1. RbLu(SO4)2 (P2/c): DFT-r2SCAN rms displacement along one axis at 0 K (Rb) 0.053 Å, rms displacement along one axis at 0 K (Lu) 0.032 Å, rms displacement along one axis at 0 K (S) 0.042 Å, rms displacement along one axis at 0 K (O) 0.062 Å